Simulation summary

Q: What does HSE give for Sc₂GaAlN₄ (space group No. 82) (under uniaxial strain of +3% in the [110] direction, other dimensions fixed)?
A: The calculated smallest direct gap is 4.135 eV.

In experiments on GeO2 (rutile, P42/mnm), the band gap is 4.68 eV.
Task: estimate the HSE result for alpha-PbO2-type GeO2 (space group Pbcn).
Answer: calculated smallest direct gap 4.101 eV